Simulation summary

r²SCAN+U gives the gadolinium copper oxide Gd2CuO4 (I4/mmm, No. 139) a total magnetic moment per atom of 0.00 Bohr magnetons per atom.

r²SCAN, for the best-conducting or the mean polarisation gives the potassium aluminum oxide K6AlO3 (C2/m, No. 12) (wavelength: 633, thickness: 10) an energy ħω_pl of the lowest plasma resonance (highest-conductivity or mean polarisation) of 2.40 eV.

r²SCAN gives the cesium sodium arsenide CsNa2As4 (P4/mmm, No. 123) a theoretical density of 4.56 g/cm^3, a formation energy with respect to competing phases of 278 meV per atom, an atomization energy per atom of 2.29 eV atom⁻¹ and an electronic density of states at the Fermi level N(E_F) of 0.29 per eV per atom.

HSE gives Sc2Si4O11 (P-1) a calculated electronic band gap of 6.60 eV.

r²SCAN predicts that CsSnBi intermetallic (Cmc21, No. 36) has a κ_L along a at 300 K (BTE, r2SCAN) of 1.19 W/(m K), a component of the lattice thermal conductivity tensor along b at 300 K (DFT-r2SCAN, BTE) of 0.51 W/(m K), a κ_ph ∥ c (300 K, BTE, r2SCAN) of 1.16 W/(m K), a phonon mean free path at 50% cumulative lattice thermal conductivity at 300 K (BTE, r2SCAN) of 10.6 nm, an isotropic average of the lattice thermal conductivity tensor at 300 K without isotopic disorder (phonon Boltzmann equation, r2SCAN meta-GGA) of 0.97 W/(m K) and a four-phonon contribution to the total scattering rate of heat-carrying phonons at 300 K (BTE, r2SCAN) of 21.1 %.

r²SCAN gives the niobium ruthenium boride NbRuB (Pmma, No. 51) an E_form of -0.63 eV atom⁻¹.

r²SCAN predicts that TlLa2NbMo2O12 (P4/nbm, No. 125) has a theoretical density of 5.92 g/cm^3, a formation energy with respect to competing phases of 39 meV per atom and an atomization energy per atom of 6.16 eV atom⁻¹.

r²SCAN+U predicts that FeVO4 (Cmcm) has an E_form of -2.07 eV atom⁻¹. Experimentally, FeVO4 (P-1) has a formation enthalpy of -277.72 kcal/mol (298 K).

r²SCAN+rVV10 gives HgBS (P-3m1) a theoretical density of 7.73 g/cm^3, a formation energy with respect to competing phases of 43 meV per atom, an atomization energy per atom of 3.66 eV atom⁻¹ and an electronic density of states at the Fermi level N(E_F) of 0.05 per eV per atom.

r²SCAN, from the optical spectrum gives BaSF (P4/nmm, No. 129) an intraband plasma frequency of 4.49 eV.

a learned potential, harmonic, on a structure that the potential relaxed and DFT didn't predicts that the titanium ruthenium osmium phosphide Ti3Ru2OsP3 (Amm2, No. 38) has a lowest zone-center optical phonon frequency (MLIP, imaginary shown as negative) of 71 1/cm, a maximum phonon frequency at Γ from a machine-learned interatomic potential (no NAC) of 424 1/cm, a minimum phonon frequency over cell-doubling q-points with a machine-learned interatomic potential (negative values denote imaginary frequencies) of 59 1/cm, a largest imaginary phonon frequency from a machine-learning potential (given as negative, 0 if none) of 0 1/cm, an upper limit of the phonon spectrum predicted by an ML potential of 441 1/cm and a ⟨ω_ph⟩ (ML potential) of 238 1/cm.

r²SCAN gives the (101) surface of lanthanum iridium oxide LaIrO3 (Pnma, No. 62) (remark: may be polar) a surface energy per unit area of 1.62 J/m2.

HSE predicts that V2Rh2Ge9 (Imm2) has a total magnetic moment per atom of 0.00 Bohr magnetons per atom.

HSE06 with spin-orbit coupling where it matters, over all directions predicts that GeSe (P21/m, No. 11) (carriers: electrons) has a conduction-band effective mass of 0.15 m_e.

r²SCAN predicts that TaAu intermetallic (P4/nmm, No. 129) has an E_form of -0.09 eV atom⁻¹.

r²SCAN+rVV10 predicts that the (111) surface of Zr3Ag intermetallic (Pm-3m, No. 221) has a workfunction of 3.98 eV.